With ωB97M-V//r2SCAN+rVV10, we obtain for SiMe3F adsorbed on fluorinated monoclinic HfO2(-111), with 18.3 F per nm² (coverage 0.76 per nm², intact) (remark: not checked against measurements; the surface is metastable, as it has a lower form; a bond of the surface opens) a binding energy to the surface (negative if bound) of -1.16 eV.